Simulation summary

## cubic GeTe(100) covered by SrMg<sub>2</sub>As<sub>2</sub>(10-11)
r²SCAN+rVV10 with HSE06 band edges results
ΔE<sub>v</sub> (SrMg<sub>2</sub>As<sub>2</sub> relative to GeTe): -0.706 eV
ΔE<sub>c</sub> (SrMg<sub>2</sub>As<sub>2</sub> relative to GeTe): 0.870 eV

## (001)-oriented TiW<sub>4</sub> surface (C2/m, no. 12)
r2SCAN results
surface energy: 3.41 J/m^2

## Ca2Sn3O8 (C2/m)
derived from HSE06 and from an estimate of the branch point (r²SCAN) results
E<sub>BP</sub> − E<sub>CBM</sub> (shifted): -0.75 eV

## TiSi<sub>2</sub>(010) [Cmcm] contact to CrSBr(001)
r²SCAN+rVV10 with HSE06 band edges results
remark: this method failed a lab check: a barrier's change between two metals on one substrate
Schottky barrier height for electrons: 0.271 eV
Schottky barrier height for holes: 1.46 eV

## trigonal La<sub>2</sub>O<sub>3</sub>(0001) covered by GaP(111)B
r²SCAN+rVV10 with HSE06 band edges results
ΔE<sub>v</sub> (GaP relative to La<sub>2</sub>O<sub>3</sub>): 1.92 eV
ΔE<sub>c</sub> (GaP relative to La<sub>2</sub>O<sub>3</sub>): -1.15 eV

## monolayer BN stacked on monolayer MoSTe
r²SCAN+rVV10 with HSE06 band edges results
remark: this method failed a lab check: barrier for holes
ΔE<sub>v</sub> (MoSTe relative to BN): 2.01 eV

## CuCrO<sub>2</sub>(11-20)/Li<sub>2</sub>PdO<sub>2</sub>(011) junction
r²SCAN+rVV10 results
work of separation W<sub>sep</sub>: 1.77 J/m^2
minimum distance across the interface d<sub>min</sub>: 1.83 Å
dipole potential step across the interface: 1.59 eV

## hexagonal CdSe(10-10) covered by MgWO<sub>4</sub>(11-1)
r²SCAN+rVV10 with HSE06 band edges results
ΔE<sub>v</sub> (MgWO<sub>4</sub> relative to CdSe): -2.66 eV
ΔE<sub>c</sub> (MgWO<sub>4</sub> relative to CdSe): 0.694 eV

## Co<sub>2</sub>Si(001) contact to cubic HfO<sub>2</sub>(111)
r²SCAN+rVV10 with HSE06 band edges results
remark: this method failed a lab check: a barrier's change between two metals on one substrate
Schottky barrier height for electrons: 1.97 eV
Schottky barrier height for holes: 3.46 eV

## P3112 V6C5(0001) on Fm-3m CsH(110), fit 2
r²SCAN+rVV10 results
minimum distance across the interface d<sub>min</sub>: 1.94 Å
dipole potential step across the interface: 4.45 eV

## W(110) deposited on MgGa<sub>2</sub>O<sub>4</sub>(001) (spinel type)
r²SCAN+rVV10 with HSE06 band edges results
Schottky barrier height for electrons: 1.09 eV

## Zn(0001) contact to AlGa<sub>3</sub>N<sub>4</sub>(010) [wurtzite (11-20)]
r²SCAN+rVV10 with HSE06 band edges results
remark: this method failed a lab check: a barrier's change between two metals on one substrate
Schottky barrier height for electrons: 1.41 eV
Schottky barrier height for holes: 2.32 eV

## δ-TaN (Fm-3m, no. 225)
r2SCAN results
crystal density: 15.24 g cm⁻³
formation energy with respect to competing phases: 397 meV per atom
cohesive energy of the solid: 7.33 eV per atom
D(E<sub>F</sub>): 0.37 per eV per atom
expt.: density 15.6 g/cm³ (δ, fcc); TaN (hexagonal, P-62m): cohesive energy 7.8 eV per atom (atomization enthalpy at 298 K, thermochemical cycle)

## InP(100) covered by SrCl<sub>2</sub>(111), fit 4
r²SCAN+rVV10 with HSE06 band edges results
ΔE<sub>v</sub> (SrCl<sub>2</sub> relative to InP): -3.12 eV
ΔE<sub>c</sub> (SrCl<sub>2</sub> relative to InP): 2.14 eV

## WP<sub>2</sub>(010) contact to Cu<sub>2</sub>CdSiTe<sub>4</sub>(001)
r²SCAN+rVV10 with HSE06 band edges results
remark: this method failed a lab check: a barrier's change between two metals on one substrate
Schottky barrier height for electrons: 0.621 eV
Schottky barrier height for holes: 0.518 eV

## Cr(110) deposited on SiO<sub>2</sub>(001) (α-cristobalite structure)
r²SCAN+rVV10 results
interfacial spacing d: 1.37 Å